Computed values

According to HSE, Sn4Hf3ZrS12 in Pm (remark: doubtful: it includes the strain energy of another functional's geometry) has a formation energy referenced to the Pnma phases of SnZrS3 and SnHfS3 of 0.150 meV per atom.